revPBE run on BeTe in F-43m finished: volume = 22.8 Å³ per atom
GGA-PBEsol run on Sc3Ga2N5 in C2/m, (001) surface, 19.7 Å film finished: electron affinity = 4.23 eV
GGA-PBEsol run on GdLaO3 in P3m1, No. 156, (11-20) surface plane, 7.6 Å film finished: electron affinity = 1.39 eV
GGA-PBEsol run on IrAl3 in R-3m, No. 166 finished: volume = 15.1 Å³ per atom
GGA-PBEsol run on SnGe3 in P63mc, No. 186, neutral tin vacancy defect, 32-atom cell finished: mean outward shift of the defect site's first shell of neighbours = -0.527 Å, largest shift of a host atom = 0.579 Å
MACE-MPA-0 (machine-learned potential) run on Al6Te3Se2S, 2D form finished: mean in-plane Young's modulus of the sheet = 49.16 N/m
GGA-PBE run on MgAg2 in Fd-3m, No. 227 finished: density of states within about 0.4 eV of the Fermi level = 0.396 states/eV per atom
GGA-PBE run on HfO2 (hafnium(IV) oxide) in P42/nmc, No. 137, neutral hafnium interstitial, 24-atom cell, Hf-rich (remark: doubtful) finished: defect formation energy = 4.98 eV
GGA-PBE run on Al2InGaO6 in P-3m1, No. 164, chlorine dopant on an oxygen site (next to 1 Al and 3 Ga), 16.7% Cl (remark: doubtful: the moment doesn't fit the electron count, so bands are partly filled on this k-mesh) finished: net spin moment of the cell = 0.518 μB, largest spin moment on one atom = 0.379 μB
PBE+D3(BJ) run on WSSe in P-3m1, No. 164, 2D form, 3 layers finished: hole mass (harmonic mean over directions) = 0.673 m_e
GGA-PBE run on GeSi3C3Sn in P3m1, No. 156, (11-20) surface plane, 8.5 Å film finished: surface energy = 0.73 J/m²
GGA-PBEsol run on Hf2TaNbN4 in Pmm2, No. 25 finished: density of states within about 0.4 eV of the Fermi level = 0.314 states/eV per atom
PW91 run on B1 scandium(III) nitride, (001) surface plane, 8.9 Å film finished: ionization potential = 3.25 eV
PET-OMat-S+D3(BJ) (machine-learned potential) run on Zr2Pt2GeSi in R3m, (11-20) surface, 4.4 Å film finished: surface energy = 2.17 J/m²
GGA-PBE run on SnGeSeTe in R3m, No. 160, (11-20) surface plane, 6.3 Å film finished: theoretical smallest direct gap = 0.553 eV
HSE06@PBE run on Mo3S5Se in Cm, No. 8, 2D form, 1 layer (remark: doubtful) finished: electron affinity = 3.77 eV